Calculated properties

compound, symmetry, system, theory, remark, result
CaYSeS, P4mm, 4 + 4 superlattice, DFT (PBEsol), -, density of states within about 0.4 eV of the Fermi energy 0.293 states/eV per atom
B2 CoGa, Pm-3m, -, DFT (PBEsol), -, density of states within about 0.4 eV of the Fermi energy 0.623 states/eV per atom
Ta2Zr2In2AlGa, No. 99, 2 + 2 superlattice, HSE06 hybrid DFT, "doubtful: differences from other cells or methods may come from unequal k-meshes, smearings or other settings", density of states within about 0.4 eV of the Fermi energy 0.356 states/eV per atom
VCrB2, C2/m, 2 + 2 superlattice, BEEF-vdW, -, density of states within about 0.4 eV of the Fermi energy 0.574 states/eV per atom
LaCuZn2Ge, No. 44, -, SOGGA, -, density of states within about 0.4 eV of the Fermi energy 0.378 states/eV per atom
FeNiPd3Au, No. 51, 2 + 2 superlattice, DFT (PBEsol), -, density of states within about 0.4 eV of the Fermi energy 0.989 states/eV per atom; spin polarization near the Fermi level -48.61 %; maximum local spin moment 3.091 Bohr magnetons
D022 NbAl3, I4/mmm, -, HSE06 hybrid DFT, -, density of states within about 0.4 eV of the Fermi energy 0.121 states/eV per atom
La4GePTe2, Cmmm, -, MS-B86bl, -, density of states within about 0.4 eV of the Fermi energy 0.355 states/eV per atom